First-principles data

Formula, Space group, System, Method, Remark, Formation energy with Fermi level in mid gap [eV]
N8 Si6 Sr1, "Imm2, no. 44", "substitutional S impurity at the N site (S_N), Wyckoff position 4c at (0.21, 0, 0.56), growth conditions giving the defect its lowest formation energy", r2SCAN with HSE06 band edges, further charges may be stable, 2.31